Relaxed structures from a DFT study of Si on Hf's site next to Y on Hf's site in HfO2 (Pca21)

They can include metastable forms, forms that only their symmetry keeps from distorting, and reference structures, such as a clean host or a free molecule. Many lattices were held, and may come from another functional. Learned potentials proposed many of the starting structures, and made any amorphous part.

A supercell with the defect (46 Hf, 96 O, 1 Si and 1 Y atoms, net moment 1 μB), relaxed in HSE06:
144
Lattice="-5.2461 -10.0602 5.0588 -5.2461 5.0301 -10.1176 5.2461 -5.0301 -10.1176" pbc="T T T"
Hf -0.108 -1.165 -17.748
O -1.407 0.177 -16.551
O -1.381 -4.81 -16.445
O -0.685 -2.151 -15.905
Hf 0.199 -3.824 -15.183
Hf -2.438 -1.165 -15.208
Hf -2.412 -6.041 -15.092
O -3.759 -5.106 -13.892
O -1.149 -4.816 -13.894
O -3.826 -0.179 -13.919
O -1.212 0.19 -13.95
O -4.402 -8.066 -13.838
O -1.91 -7.189 -13.369
O -4.537 -2.824 -13.372
O 0.711 -2.819 -13.4
O -1.915 -2.145 -13.39
Hf -2.778 -8.941 -12.701
Hf -0.177 -1.158 -12.651
Hf -2.824 1.187 -12.652
Y -5.301 -6.325 -12.603
Hf -0.178 -6.218 -12.623
Hf 2.426 -3.85 -12.648
Hf -2.788 -3.788 -12.583
O 3.593 -5.049 -11.533
O -4.029 -10.222 -11.353
O -1.418 -9.893 -11.374
O 1.108 -5.209 -11.356
O -1.432 -4.845 -11.37
O -4.033 -0.137 -11.379
O -1.416 0.207 -11.393
O -3.982 -5.116 -11.298
O -3.459 -7.778 -11.057
O 1.899 -2.862 -10.854
O -5.946 -2.155 -10.85
O -0.726 -2.184 -10.879
O -3.376 2.273 -10.882
O -0.754 -7.237 -10.844
O -3.358 -2.782 -10.836
O -6.033 -7.267 -10.697
Hf -2.432 -11.243 -10.097
Hf -5.06 -8.895 -10.088
Hf 0.165 -8.893 -10.111
Hf -2.478 -6.195 -10.128
Hf 2.756 -6.218 -10.129
Hf 0.149 -3.852 -10.107
Hf -5.089 -3.844 -10.093
Hf -2.434 -1.154 -10.115
Hf -5.083 1.184 -10.11
O 4.235 -4.797 -9.111
O -3.835 -0.205 -8.858
O -6.465 0.202 -8.857
O -1.197 0.159 -8.854
O -3.799 -10.242 -8.837
O -1.174 -9.9 -8.837
O -3.836 -5.228 -8.812
O 1.451 -5.189 -8.842
O -6.452 -4.85 -8.818
O -1.213 -4.866 -8.848
O -7.096 -2.2 -8.393
O -1.874 -12.253 -8.309
O -4.495 -7.903 -8.312
O 0.74 -7.86 -8.341
O -1.909 -7.25 -8.343
O -7.156 -7.206 -8.259
O 3.36 -7.154 -8.307
O -4.528 -2.856 -8.285
O 0.677 -2.858 -8.309
O -1.914 -2.188 -8.323
O -4.532 2.114 -8.283
Hf -0.132 -11.276 -7.58
Hf 2.457 -8.848 -7.585
Hf -5.418 -6.238 -7.567
Hf -0.188 -6.215 -7.58
Hf -2.802 -3.858 -7.568
Hf -7.995 -3.845 -7.615
Hf 2.4 -3.828 -7.55
Hf -5.411 -1.154 -7.622
Hf -0.179 -1.183 -7.564
Hf -2.789 1.137 -7.573
Hf -2.761 -8.92 -7.546
O -4.042 -10.259 -6.31
O 1.21 -10.263 -6.287
O -1.397 -10.04 -6.316
O -4.054 -5.233 -6.298
O 1.181 -5.225 -6.309
O -6.724 -4.929 -6.313
O -1.434 -4.878 -6.315
O -4.034 -0.207 -6.32
O -1.406 0.173 -6.325
O -9.592 -4.743 -6.106
O -8.099 -2.713 -5.913
O -0.617 -12.546 -5.77
O -3.3 -7.924 -5.771
O 1.922 -7.882 -5.795
O -0.726 -7.265 -5.824
O -3.357 -2.862 -5.764
O 1.878 -2.856 -5.782
O -5.976 -2.2 -5.81
O -0.738 -2.201 -5.802
O -3.303 2.17 -5.791
O -5.909 -7.234 -5.749
Si 0.031 -13.867 -4.966
Hf -2.45 -11.291 -4.999
Hf -5.049 -8.912 -5.036
Hf 0.167 -8.897 -5.008
Hf -7.642 -6.259 -4.968
Hf -2.444 -6.233 -5.036
Hf -5.056 -3.893 -5.033
Hf 0.157 -3.85 -5.024
Hf -2.437 -1.178 -5.036
O -3.823 -10.297 -3.773
O -1.241 -9.857 -3.818
O -3.821 -5.229 -3.783
O -6.41 -4.87 -3.768
O -1.212 -4.865 -3.793
O -3.819 -0.185 -3.789
O -1.183 0.187 -3.82
O -8.947 -5.442 -3.653
O -1.929 -12.321 -3.293
O -7.071 -7.293 -3.251
O -4.528 -2.857 -3.271
O -1.882 -2.196 -3.277
O -4.49 -7.916 -3.244
O -1.898 -7.211 -3.246
O 0.689 -2.846 -3.243
Hf -2.743 -8.926 -2.516
Hf -5.375 -6.25 -2.497
Hf -0.166 -6.194 -2.512
Hf -2.787 -3.854 -2.533
Hf -0.212 -1.123 -2.452
O -4.033 -5.216 -1.254
O -1.417 -4.834 -1.265
O -4.03 -10.264 -1.22
O -1.422 -9.865 -1.199
O -3.355 -2.854 -0.757
O -3.32 -7.886 -0.734
O -5.934 -7.219 -0.71
O -0.713 -2.188 -0.704
Hf -2.445 -11.243 0.043
Hf -5.052 -8.89 0.016
Hf -2.45 -6.209 -0.006
O -3.821 -5.211 1.287
O -3.832 -10.291 1.39
O -4.462 -7.862 1.763
